Calculated properties

With HSE06 on r²SCAN geometries, we obtain for an O atom (bonded to 2 In and 1 Ga; 3.64 Å from the defect) at interstitial H (charge +1; as a hydroxyl; nearest metals In at 2.6 Å, In at 2.6 Å, Zn at 2.8 Å, Ga at 3.0 Å and Ga at 3.0 Å) in low-density non-crystalline InGaZnO4 (mass density 5.53 g/cm³) (remark: such values missed their lab check; a learned potential made the glass) a ¹⁷O quadrupole coupling C_Q (eQV_zz/h) of 7.09 MHz.